Simulation summary

With GFN1-xTB (tight binding), we obtain for W2SSe3 in No. 156 (uniaxial [1-100] strain of -1.5%) an atomic volume of 18.1 Å^3/atom.
Calculations on GeZr4O10 in I4/mmm with PBEsol yield a formation energy per atom of -3.00 eV/atom.